DFT results

Task: estimate the CCSD(T)//PBE0-D3(BJ) result for the gas-phase reaction Ir(EtCp)(chd) + H2 → IrH(chd) + EtCpH (chd: 1,3-cyclohexadiene) (remark: not checked against measurements).
Answer: reaction enthalpy change, ΔH_rxn (298 K) 254.3 kJ mol⁻¹

Q: What does r2SCAN-D4//ωB97X-D3(BJ) give for the gas-phase abstraction RhCl(CO)2 + H → Rh(CO)2 + HCl (remark: the same calculation in ωB97M-V missed its lab check on transition metals' reaction enthalpies)?
A: The enthalpy change from reactants to products at 298 K is -29.4 kJ mol⁻¹.